DFT results

ωB97M-V//r²SCAN+rVV10 run on fluorinated α-Al2O3(0001), with 10.2 F per nm², reaction Al* + 3 F* + 2 Al(CH3)3(g) → Al vacancy + 3 AlF(CH3)2(g) at a top Al atom (originally bonded to 3 F and 3 O), in a rebuilt form of the surface, 1.37 nm² cell (remark: r2SCAN+rVV10 missed its lab check on which materials etch; the starting site has a lower form; the surface has many rebuilt forms, and lower ones may exist) finished: energy change of the overall reaction per etched atom = 4.02 eV
ωB97M-V//r²SCAN+rVV10 run on α-AlF3 (11-20), reaction Al* + 3 F* + 3 HCl(g) → Al vacancy + AlCl3(g) + 3 HF(g) at a top Al atom (originally bonded to 5 F), lateral cell area of 1.39 nm² (remark: r2SCAN+rVV10 missed its lab check on which materials etch) finished: energy change of the overall reaction per etched atom = 4.71 eV
ωB97M-V//r²SCAN+rVV10 run on (100) facet of HfF4, reaction Hf* + 4 F* + 4 CH3OH(g) → Hf vacancy + Hf(OCH3)4(g) + 4 HF(g) at a top Hf atom (originally bonded to 6 F), lateral cell area of 1.52 nm² (remark: r2SCAN+rVV10 missed its lab check on which materials etch) finished: energy change of the overall reaction per etched atom = 5.46 eV
HSE06-D3(BJ)//r²SCAN+rVV10 run on chlorinated m-HfO2(-111) with 9.2 Cl/nm², reaction Hf* + 4 Cl* + 2 HI(g) → Hf vacancy + HfCl2I2(g) + 2 HCl(g) at a top Hf atom (originally bonded to 4 O and 3 Cl), lateral cell area of 1.31 nm² (remark: r2SCAN+rVV10 missed its lab check on which materials etch; includes the strain of a crowded layer; may include a rearrangement of the surface) finished: energy change of the overall reaction per etched atom = 2.05 eV
rev-vdW-DF2//r²SCAN+rVV10 run on β-ZrF4(100) with one added ZrF4 unit, reaction Zr* + 4 F* + 2 H(Me2amd)(g) → ZrF2(Me2amd)2(g) + 2 HF(g) (Me2amd = N,N'-dimethylacetamidinate) at the added Zr atom (originally bonded to 6 F), 1.54 nm² cell (remark: r2SCAN+rVV10 missed its lab check on which materials etch) finished: energy change of the overall reaction per etched atom = 2.22 eV